Calculated properties

Crystal, Symmetry, Functional, K0 [GPa]
ThNb₂C₂, No. 15, r2SCAN, 170
CaCu₂O₂, No. 141, r2SCAN+rVV10, 96
Cu3Ni4ZrO12, Im-3, r2SCAN, 237
ThCoSi₃, No. 107, r2SCAN, 140
CaPb₃Te₄, No. 166, r2SCAN+rVV10, 44
Zr6NiBi2, P-62m, r2SCAN, 112
Mg6SeS5, C2/m, r2SCAN, 77
Zr₄NbTe₄, No. 87, r2SCAN+rVV10, 74
Tl₂Ni(H₂P₂O₇)₂·2H₂O, No. 2, r2SCAN+U+rVV10, 26
Ag₂CdSiO₄, No. 82, r2SCAN, 102
Co₁₃Ir₂, No. 2, r2SCAN, 215
TaIrBe, No. 62, r2SCAN, 250
Li₄B₂O₅, No. 15, r2SCAN, 74
Ti₄Os₅Al, No. 123, r2SCAN, 262
Tb₄CdS₂, No. 63, r2SCAN, 73
LiAlTe₂, No. 122, r2SCAN+rVV10, 32